First-principles data

Within r2SCAN, W-doped Ir Σ5 (310)[001] symmetric tilt grain boundary (fcc) (one impurity atom per 0.94 nm²) (remark: not checked against measurements) is found to have a free-surface segregation energy, ΔE_seg^FS, relative to substitutional solute in bulk Ir, for the lowest-energy site on either fracture surface (negative = segregation favored) of -0.31 eV.